First-principles data

PBEsol predicts that SeSn2Te (R-3m, rhombohedral) has a unit-cell parameter a of 4.321 Å and a c lattice constant of 21.23 Å.
PBEsol predicts that RuCuAl4 (P4/mmm) has a unit-cell parameter a of 4.271 Å and a c lattice constant of 5.391 Å.
PBEsol gives a gallium-on-silicon substitution (site 2 of 2) in GeO8Si3 (C2, monoclinic) (1/6 substitution) (remark: doubtful) a unit-cell parameter a of 7.171 Å, a c lattice constant of 6.993 Å and a relative change in mean atomic volume of 3.612 %.
PBEsol predicts that wurtzite AlAs (P6_3mc, hexagonal) has a unit-cell parameter a of 4.004 Å and a c lattice constant of 6.581 Å.